Simulation summary

Within HSE06, Sc$_2$Ge$_3$O$_9$ (space group R$\bar{3}$c) is found to have an enthalpy of formation of -2.18 eV per atom.

Zr$_3$NiPt$_2$ (space group Cmcm) was studied in r²SCAN, where its enthalpy of formation equals -0.94 eV per atom.

Within r2SCAN+rVV10, KBiTe$_2$ (space group R$\bar{3}$m) is found to have an enthalpy of formation of -0.73 eV per atom.

Li$_2$Al$_2$VO$_5$ (space group P$\bar{1}$) was studied in r2SCAN+U, where its enthalpy of formation equals -2.82 eV per atom.